DFT results

When Cl$_{C}$ (site 4 of 4) in trigonal Ta$_{2}$TiC$_{3}$ (P$\bar{3}$m1, trigonal) (1 out of 24) is calculated with r2SCAN+SOC, the density of states within about 0.4 eV of the Fermi level is 0.236 states/eV per atom.